Relaxed structures from a DFT study of the reaction MoCp(CO)2(NO)* → Mo(cyclo[CCHCHCHCH])(CO)2(NO)* + H* on Mo(110) precovered with 9.1 NH per nm²

They can include metastable forms and reference structures, such as a clean host or a free molecule. Learned potentials proposed many of the starting structures, and made any amorphous part.

A slab (H16Mo100N16), relaxed in rev-vdW-DF2 with the first 50 atoms held:
132
Lattice="13.6343 0 0 -4.5448 12.8545 0 0 0 25" pbc="T T F"
Mo 0 0 6
Mo 2.727 0 6
Mo 5.454 0 6
Mo 8.181 0 6
Mo 10.907 0 6
Mo -0.909 2.571 6
Mo 1.818 2.571 6
Mo 4.545 2.571 6
Mo 7.272 2.571 6
Mo 9.998 2.571 6
Mo -1.818 5.142 6
Mo 0.909 5.142 6
Mo 3.636 5.142 6
Mo 6.363 5.142 6
Mo 9.089 5.142 6
Mo -2.727 7.713 6
Mo 0 7.713 6
Mo 2.727 7.713 6
Mo 5.454 7.713 6
Mo 8.181 7.713 6
Mo -3.636 10.284 6
Mo -0.909 10.284 6
Mo 1.818 10.284 6
Mo 4.545 10.284 6
Mo 7.272 10.284 6
Mo 0.909 1.286 8.226
Mo 3.636 1.286 8.226
Mo 6.363 1.286 8.226
Mo 9.089 1.286 8.226
Mo 11.816 1.286 8.226
Mo 0 3.856 8.226
Mo 2.727 3.856 8.226
Mo 5.454 3.856 8.226
Mo 8.181 3.856 8.226
Mo 10.907 3.856 8.226
Mo -0.909 6.427 8.226
Mo 1.818 6.427 8.226
Mo 4.545 6.427 8.226
Mo 7.272 6.427 8.226
Mo 9.999 6.427 8.226
Mo -1.818 8.998 8.226
Mo 0.909 8.998 8.226
Mo 3.636 8.998 8.226
Mo 6.363 8.998 8.226
Mo 9.089 8.998 8.226
Mo -2.727 11.569 8.226
Mo 0 11.569 8.226
Mo 2.727 11.569 8.226
Mo 5.454 11.569 8.226
Mo 8.181 11.569 8.226
Mo -2.712 7.741 10.435
Mo 0.042 7.734 10.444
Mo 2.786 7.715 10.416
Mo 5.496 7.712 10.444
Mo 8.199 7.716 10.435
Mo 7.248 10.247 10.447
Mo 4.519 10.278 10.417
Mo 3.537 12.848 10.443
Mo 6.273 12.835 10.429
Mo 1.827 2.568 10.458
Mo 4.553 2.567 10.47
Mo 7.268 2.571 10.454
Mo 9.991 2.554 10.468
Mo 12.728 2.554 10.466
Mo 6.441 5.148 10.461
Mo -1.734 5.172 10.451
Mo 0.998 5.165 10.453
Mo 3.723 5.157 10.466
Mo 9.162 5.165 10.46
Mo -0.945 10.282 10.483
Mo 1.788 10.288 10.472
Mo 9.978 10.27 10.459
Mo -1.898 12.842 10.469
Mo 0.813 12.848 10.466
Mo 9.011 12.822 10.461
Mo 1.026 8.932 12.604
Mo 3.638 8.97 12.577
Mo 6.271 9.046 12.613
Mo 2.746 11.522 12.631
Mo 5.375 11.589 12.586
Mo 7.965 11.643 12.635
Mo 3.248 1.198 12.71
Mo 6.014 1.193 12.709
Mo 0.507 1.253 12.69
Mo 8.746 1.274 12.673
Mo 11.419 1.292 12.676
Mo 0.418 3.877 12.692
Mo 3.146 3.85 12.706
Mo 5.871 3.875 12.711
Mo 8.579 3.909 12.69
Mo 11.321 3.909 12.686
Mo -0.848 6.411 12.705
Mo 1.868 6.4 12.73
Mo 4.582 6.394 12.723
Mo 10.09 6.412 12.686
Mo -1.769 9.022 12.679
Mo 9.085 8.988 12.703
Mo 7.329 6.468 12.766
Mo -0.067 11.538 12.774
Mo -2.902 11.569 12.787
N 7.305 2.547 13.742
N -0.914 2.587 13.744
N 10.013 2.595 13.743
N 4.568 2.526 13.755
N 1.823 2.554 13.76
N -0.265 9.763 13.936
N 0.492 5.512 13.994
N 3.217 5.5 14
N 5.939 5.532 14.007
N 8.709 5.539 13.969
N 11.41 5.527 13.979
N 7.594 8.226 13.954
N -3.155 9.835 13.981
N -1.446 12.439 14.027
N 1.442 12.373 13.985
N -4.335 12.489 13.993
H 4.56 2.522 14.786
H 1.809 2.554 14.791
H 7.327 2.555 14.773
H 10.01 2.592 14.774
H 12.69 2.581 14.775
H 0.521 5.496 15.02
H 3.271 5.496 15.024
H 5.944 5.54 15.034
H 8.824 5.524 14.99
H 11.442 5.503 15.004
H 7.564 8.218 14.98
H -0.294 9.771 14.961
H -3.16 9.87 15.008
H 1.466 12.311 15.01
H 9.212 12.463 15.016
H -1.485 12.414 15.054
